First-principles data

beta-silicon nitride, Ge incorporated on the Si sublattice paired with H in an interstitial position, q = +1 / r2SCAN (remark: such values missed their lab check) / initial-state chemical shift of the nitrogen 1s binding energy for one atom 1.1 Å from the centre of the defect, referenced to the perfect lattice 2.30 eV / initial-state chemical shift of the nitrogen 1s binding energy for one atom 1.9 Å from the centre of the defect, referenced to the perfect lattice 0.81 eV / initial-state chemical shift of the nitrogen 1s binding energy for one atom 2.3 Å from the centre of the defect, referenced to the perfect lattice 0.71 eV / initial-state chemical shift of the nitrogen 1s binding energy for one atom 2.4 Å from the centre of the defect, referenced to the perfect lattice 1.09 eV / initial-state chemical shift of the nitrogen 1s binding energy for one atom 2.7 Å from the centre of the defect, referenced to the perfect lattice 0.80 eV / mean initial-state N 1s binding energy shift of 2 atoms at 2.9 Å from the defect centre, relative to the pristine crystal 0.69 eV
Cl on O's site in amorphous InGaZnO4 of low density (5.24 g/cm³), at an O site originally bonded to Ga at 1.82 Å, Zn at 1.90 Å, In at 2.11 Å, Fermi level at the conduction band minimum, against ½Cl2 and ½O2 / r2SCAN (remark: a learned potential made the glass; not checked against measurements; one site in one model) / energy of formation for charge state +1 1.35 eV
isolated neutral C–Lu diatomic system, head-on approach along the lowest potential curve found, at the stated c.m. energy / scalar-relativistic r²SCAN (remark: not checked against measurements) / classical turning point at 1 eV 1.441 Å / classical turning point at 3 eV 1.373 Å / classical turning point at 10 eV 1.228 Å / classical turning point at 30 eV 1.045 Å / classical turning point at 100 eV 0.830 Å / classical turning point at 300 eV 0.632 Å
aqueous cleavage of the B-N bond of B(OH)2-NHBH2 (a cluster model of boron nitride) by acid hydrolysis with H3O⁺, 1 M etchant, 3 more waters treated explicitly, associative channel, distinct from the lowest-lying path found / r²SCAN-D4/SMD//B3LYP-D4 (remark: this method missed its lab check; probably too high, as the hydronium must stay beside the bond) / Gibbs free energy barrier at 25 °C (largest rise from the reactants or any preceding minimum) 98.5 kJ/mol
Si–N bond-breaking reaction between HF and Si(NH₂)₂F-NHSiH₃ (silicon nitride in the cluster approximation) under aqueous conditions, 1 further explicit water, etchant at 1 mol/L, associative path / ωB97M-V/SMD//B3LYP-D4 (remark: this method missed its lab check; the change with temperature is unreliable; probably overstates the barrier, as another protonated group would leave first; ωB97M-V's Si-N barriers are far below those from measured etch rates) / Gibbs free energy barrier at 80 °C (largest rise from the reactants or any preceding minimum) 86.4 kJ/mol / log10 of the reaction rate per bond in 1/s from the Eyring equation at 80 °C with 1 M etchant 0.1
hydroxylated α-Al₂O₃(0001) slab bearing 15.3 bridging OH per square nanometer of surface, gain peak (mostly the antisymmetric deformation of CH3 bonded to Si; the higher in wavenumber of 2 such) in the infrared difference spectrum (after less before, reacting groups only, field normal to the surface, 20 cm-1 line width) of the step O-H* + SiMe3Cl → O-SiMe3* + HCl, computational cell 1.4 nm² in area / r²SCAN+rVV10 (remark: not checked against measurements; the product may have lower forms) / IR intensity gained per cell (single-line equivalent at equal height) 7.5 km/mol
CH2C(O)NC adsorbed on Ni(111) / rev-vdW-DF2 / net atoms-in-molecules (AIM) charge of the adsorbate -0.93 e / Δφ on adsorption at 0.85 nm² per adsorbate -0.05 eV / upper end of the adsorbate's harmonic vibrational spectrum 3104 cm^-1
alpha-quartz SiO2 (P3221), Y on Si's site, charge +1, spin 1, about C1 symmetry / HSE06 (remark: a lower, rearranged state exists) / total spin population on the O atoms 2.01 electrons / total spin population on the Si atoms 0.00 electrons / total spin population on the Y atoms -0.01 electrons
hexagonal lanthana, C incorporated on the La sublattice, charge +3, spin 1, about C1 symmetry, nucleus: O with 4 La at 2.34 to 2.43 Å, 6.4 Å from the atom with the most spin / DD-PBE0 on HSE06 geometries (remark: a lower, rearranged state exists; not fully relaxed) / isotropic ¹⁷O hyperfine constant A_iso -2.32 MHz / b(¹⁷O) in A∥ = a + 2b -3.04 MHz / electric quadrupole interaction constant eQV_zz/h of O-17 -0.72 MHz / atomic spin population (Voronoi partitioning) 0.033 electrons
Mg-doped polar orthorhombic ZrO₂ (Pca2₁) with Mg on 3.12% of cation sites and charge-compensating vacancies on 1.56% of O sites, fully relaxed (zero stress), one Zr₃₁MgO₆₃ SQS realization, single ferroelectric domain, Voigt axes 1 ∥ long lattice vector and 3 ∥ P counted from fluorite / r2SCAN (remark: not checked against measurements) / piezo coefficient d33 -1.5 pm/V / piezo coefficient d31 -3.8 pm/V / piezo coefficient d32 -3.2 pm/V / piezo coefficient d15 -4.0 pm/V / piezo coefficient d24 8.9 pm/V / piezoelectric strain coefficient d33,f of a laterally clamped film, along c -3.51 pm/V
a-SiO₂/a-InGaZnO₄ interface with a nearby oxygen vacancy, 6.4 Å into the amorphous InGaZnO4 from interface 1, total charge +1, reaction: H in the O vacancy → the vacancy + H on a nearby anion / r2SCAN (remark: one path at one site in one model; only H's modes are counted; not checked against measurements) / ZPE correction to the forward barrier (H) -0.055 eV / ΔZPE of the forward barrier for D -0.039 eV / ΔE_ZPE,rev (H) -0.183 eV / zero-point shift of the backward barrier, ²H -0.130 eV / ZPE(final state) − ZPE(initial state), H isotope 0.128 eV / reaction ZPE change, products minus reactants, with D 0.090 eV
hydroxylated monoclinic HfO2(-111), with 2.3 terminal OH and 2.3 bridging OH per nm², surface O atom (bonded to H and Hf, and to Al of the adsorbate; accepting an H bond from O; level with the adsorbate-free surface's top heavy atom) beside intact adsorbed AlMe2(OiPr), coverage 0.76 per nm² / r²SCAN on r²SCAN+rVV10 geometries / ground-state q_Bader(O) -1.37 e / Bader atomic charge q(O) in the core-hole final state, hole charge counted -0.86 e
aluminum nitride, Y incorporated on the Al sublattice, defect conc. 1E20/cm³, charge 0 / PBEsol (partly with r²SCAN force constants) + T-matrix and Boltzmann transport (remark: the same calculation in r2SCAN missed its lab check) / average phonon-defect scattering rate at 2 THz due to force-constant changes only 0.87 ns⁻¹ / average phonon-defect scattering rate at 3 THz due to force-constant changes only 5.9 ns⁻¹ / average phonon-defect scattering rate at 4 THz due to force-constant changes only 33 ns⁻¹ / average phonon-defect scattering rate at 6 THz due to force-constant changes only 160 ns⁻¹ / average phonon-defect scattering rate at 8 THz due to force-constant changes only 76 ns⁻¹ / average phonon-defect scattering rate at 12 THz due to force-constant changes only 21 ns⁻¹
gas-phase dissociative ionization e⁻ + BH2(NHMe) → BH2 + NHMe⁺ (rearranged) + 2 e⁻ / ωB97M-V//ωB97X-D3(BJ) (remark: not checked against measurements) / thermodynamic threshold energy at 0 K 11.85 eV
bare Cu(111), reaction C4H9S* → C4H8 + SH* at a full inhibitor layer of butanethiol (bound by BuSH → C4H9S* + ½ H2; 6.1 per nm²), 1.48 nm² cell / transition-state theory on r²SCAN+rVV10 (remark: this method missed its lab check on layers' densities and losses; a higher saddle may lie on the way; its electronic state is in doubt; with estimated vibrations) / forward Arrhenius activation energy at 250 °C 1.98 eV / logarithmic forward prefactor log10(νf/s⁻¹) at 250 °C 13.0 / decadic logarithm of the rate constant for the forward step in s⁻¹ at 250 °C -6.1
amorphous In-Ga-Zn oxide (In:Ga:Zn = 3:1:2), In atom (neighbours O at 2.12, 2.16, 2.19, 2.19, 2.32 and 2.37 Å; nearest metal Zn at 2.97 Å; 5.64 Å from the defect) at an O vacancy (charge +1; the missing O was bonded to 1 In, 1 Ga and 2 Zn; nearest metals Ga at 1.9 Å, Zn at 2.0 Å, Zn at 2.4 Å, In at 2.6 Å and In at 3.4 Å) / r2SCAN (remark: not checked against measurements; a learned potential made the glass; this method's Ga and In couplings were 30 to 70% too small in two measured radicals; the isotropic part lacks core polarization; this form is never the stable one in HSE06) / ¹¹⁵In isotropic hyperfine coupling constant 55.6 MHz / principal hyperfine parameter Aii of ¹¹⁵In (smallest in magnitude) 53.2 MHz / principal value of A(¹¹⁵In) with the second-largest magnitude 53.6 MHz / ¹¹⁵In hyperfine coupling tensor principal component (largest in magnitude) 59.8 MHz
W(110) with one in four surface atoms substituted by Ag / PBEsol (remark: the added element's arrangement is assumed) / E_vac − EF 4.92 eV
h-boron nitride, vacancy on the N sublattice paired with H in an interstitial position, at the measured lattice, charge 0, Cs symmetry, local vibrational mode: the only one, mainly a stretch of B-H / r2SCAN / deuterium isotopic shift Δν in the harmonic approximation (D substituted for the defect H) -700.6 cm^-1 / harmonic frequency ratio r = ω(H)/ω(D) for deuterium substitution of the defect's hydrogen 1.354 / Δω_harm (¹¹B → ¹⁰B, one B at 1.18 Å from the defect H atom) 10.8 cm^-1
isolated neutral Be–K diatomic system, spin treatment: unrestricted, state: lowest found / scalar-relativistic r²SCAN / mean-square total spin ⟨S²⟩ at a distance of 0.07 Å 8.75 / mean-square total spin ⟨S²⟩ at a distance of 0.1 Å 3.76 / mean-square total spin ⟨S²⟩ at a distance of 0.125 Å 3.75 / mean-square total spin ⟨S²⟩ at a distance of 0.15 Å 3.75 / mean-square total spin ⟨S²⟩ at a distance of 0.2 Å 3.75 / mean-square total spin ⟨S²⟩ at a distance of 0.25 Å 3.75
one V atom on free-standing monolayer 1H-NbS2 with two S vacancies, one in each face and as close as they can be, where it lands / rev-vdW-DF2 / electrons lost by V according to Bader charge analysis 0.70 e / Hirshfeld spin population of V, N↑ − N↓ 1.23 μB / total spin magnetic moment 1.11 μB / r_min(V–S) 2.29 Å / r_min(V–Nb) 2.59 Å
previously adsorbate-free (110) face of rutile-structure SnO₂ loaded with 4.7 HCl per square nanometer, reaction HCl(g) → HCl(surface, split or whole), periodic surface cell, 1.29 nm² in area / r²SCAN+rVV10 (remark: not checked against measurements; sensitive to the slab's thickness) / average ΔE of reaction over the coverage range from zero to the present coverage -2.15 eV / interval-averaged reaction energy (coverage from 3.1/nm² to the current coverage) -1.76 eV
amorphous In-Ga-Zn oxide (In:Ga:Zn = 1:1:2), O atom (bonded to 1 In and 3 Zn; 3.53 Å from the defect) at interstitial H (charge +1; as a hydroxyl; nearest metals Zn at 2.5 Å, Zn at 2.6 Å, In at 2.8 Å, Zn at 2.8 Å and Zn at 2.9 Å) / LAK on r²SCAN geometries (remark: such values missed their lab check; a learned potential made the glass) / ¹⁷O C_Q 3.93 MHz
trinickel silicide (Pm3̄m), Cᵢ migration / r²SCAN+rVV10 on rescaled r²SCAN geometries (remark: not checked against measurements) / Em (3D diffusion, without ZPE) 2.15 eV / 3D diffusion barrier with r2SCAN zero-point correction 2.09 eV
silicon, Zn substitutional paired with a Zn substitutional, charge -1, spin 1/2, about C2h symmetry, nucleus: Si with 4 Si at 2.34 to 2.36 Å, 2.34 Å from the atom with the most spin, mean of 4 alike / PBEsol on HSE06 geometries (remark: probably depends on the cell's size) / atomic spin population (Voronoi partitioning) 0.015 electrons